Task: estimate the r2SCAN+U+rVV10 result for TiVMo2O6 [R3].
Answer: largest site-resolved magnetic moment 2.01 μ_B and magnetic polarization J 0.00 T

Task: estimate the r²SCAN result for A15 Nb$_3$Sn [Pm$\bar{3}$n].
Answer: net spin moment 0.13 μB/atom

Task: estimate the r²SCAN result for As$_3$CsMn$_2$Zn$_2$ [P4mm].
Answer: V/N 23.5 Å³ per atom

Task: estimate the r²SCAN result for MoTc [Pm$\bar{3}$m].
Answer: V/N 15.0 Å³ per atom

Q: What does r²SCAN give for O$_2$Pu$_2$S [P$\bar{3}$m1]?
A: The bulk modulus B is 106 GPa.

Q: What does r²SCAN give for B$_2$CTi$_2$ [P6$_3$/mmc]?
A: The modulus of rigidity is 233.8 GPa and the modulus of elasticity in tension is 537 GPa.

Q: What does r²SCAN give for MgNiO$_2$ [C2/m]?
A: The crystal density is 5.23 g cm⁻³ and the cohesive energy per atom is 5.09 eV atom⁻¹.

Task: estimate the r²SCAN result for Al$_5$Cu$_3$Y$_4$ [P2/m].
Answer: net spin moment 0.00 μB/atom

Task: estimate the rev-vdW-DF2 result for C$_3$H$_2$S$_3$ [P1].
Answer: crystal density 1.74 g cm⁻³ and ΔE vs. competing phases 216 meV per atom

Q: What does r²SCAN give for KHo2CuSe4 [Cmcm] (remark: 4f moments left out)?
A: The net spin moment is 0.00 μB/atom.

Q: What does r²SCAN give for C$_2$CsFeO$_6$ [R$\bar{3}$]?
A: The noncollinear stabilization energy relative to the most stable collinear configuration is 3.5 meV per magnetic atom, the energy gain of noncollinear order at fixed geometry is 3.8 meV per magnetic atom, the energy gain of noncoplanar order over the lowest coplanar or collinear state is 0.0 meV per magnetic atom, the stabilisation energy of the lowest-energy order found (collinear or non-collinear) with respect to the candidate's own magnetic order is 3.5 meV per magnetic atom, the angle between moments on the nearest non-collinearly aligned neighbours is 120 deg and the m$_{net}$ per magnetic atom (spins free to rotate) is 0.00 μ_B.

Q: What does r2SCAN+U give for Cs$_3$FeO$_5$ [I4/mcm]?
A: The V/N is 22.1 Å³ per atom.

Q: What does a test of r2SCAN+U's magnetic order (no splitting calculated) give for BaCeMo2O6 [P21]?
A: The HSE06 mean altermagnetic band splitting is 0.000 eV.

Q: What does r²SCAN give for CsRbAt2 [P4/mmm]?
A: The crystal density is 5.32 g cm⁻³ and the ΔE vs. competing phases is 13 meV per atom.

Task: estimate the r2SCAN, for its lowest face result for eta-TiNi3 [P63/mmc].
Answer: specific surface energy 2.43 J/m^2 and electron work function 4.98 eV

Q: What does r²SCAN give for NaCoN [Cmcm]?
A: The crystal density is 2.93 g cm⁻³ and the cohesive energy per atom is 3.41 eV atom⁻¹.